Q: What does r2SCAN+rVV10 give for polar orthorhombic Pca2₁ HfO₂ with a proton bound to O at the 180° domain wall on (010) (q = +1, O site (CN 4), defect at frac. coords. (0.25, 0.25, 0.25) of the nonpolar parent, Pbca-type DW with tetragonal mode flipped and polar layers in register, DW area 53 Å²/defect) (remark: the proton changes its anion as the wall passes)?
A: The shortest bond of H (at its best place at the wall) is 1.03 Å, the Bader charge of H (at its best place at the wall) is 0.60 e, the shortest bond of H (in its preferred domain) is 1.02 Å and the Bader charge of H (in its preferred domain) is 0.60 e.